First-principles data

r2SCAN+rVV10 predicts that a C atom (in C6H13O3V; bonded to 3 H and C; C-C 1.52 Å; one of 2 alike) of the adsorbed product of the step O-VO(OiPr)2* + H → O-VO(OiPr)(OCMe2)* + H2 (earlier: VO(OiPr)3 binds at O-H and loses OiPr as iPrOH) on α-cristobalite SiO2(101) with 4.9 single silanols per nm² (coverage 0.61 per nm²) (remark: the product may have lower forms) has a bonded C–H distance of 1.09 Å and a height along the surface normal, measured from the adsorbate-free slab's topmost heavy atom of 1.3 Å.